Calculated properties

Crystal  Case  Method  Remark  Result
thermal ALD of Ir on Ir(211) using Ir(acac)(CO)2 and HCOOH  doses: 10 Pa for 2 s then 100 Pa for 10 s, with 5 s purges, acac: acetylacetonate  a mean-field microkinetic model on RPBE//rev-vdW-DF2 (worse than guessing on published processes)  this model missed its lab check; every site acts as a step edge in the model; the precursor already loosens a ligand as it lands; the model has no sink for the precursor's carbon, so any that stays limits growth; no growth of Ir, with solid C favoured; that may be false, as this functional puts deposition too far uphill  net growth per cycle (GPC) of Ir at 100 °C 0.00 atoms/nm²; net growth per cycle (GPC) of Ir at 200 °C 0.00 atoms/nm²; net growth per cycle (GPC) of Ir at 300 °C 0.013 atoms/nm²; net growth per cycle (GPC) of Ir at 400 °C 0.10 atoms/nm²
thermal ALD of IrSi on Si-terminated IrSi(011) (b < a < c setting) using IrF6 followed by SiH2Cl2  doses: 10 Pa for 2 s then 100 Pa for 10 s, with 5 s purges  a mean-field microkinetic model on r²SCAN+rVV10//rev-vdW-DF2 (worse than guessing on published processes)  this model missed its lab check; some by-products' volatility is assumed; saturation is unsure, as dense layers rebuild the surface; no growth of IrSi; that may be false, as this functional puts deposition too far uphill  net growth per cycle (GPC) of Ir at 100 °C 0.00 atoms/nm²; net growth per cycle (GPC) of Si at 100 °C 0.00 atoms/nm²; net growth per cycle (GPC) of Ir at 200 °C 0.00 atoms/nm²; net growth per cycle (GPC) of Si at 200 °C 0.00 atoms/nm²; net growth per cycle (GPC) of Ir at 300 °C 0.00 atoms/nm²; net growth per cycle (GPC) of Si at 300 °C 0.00 atoms/nm²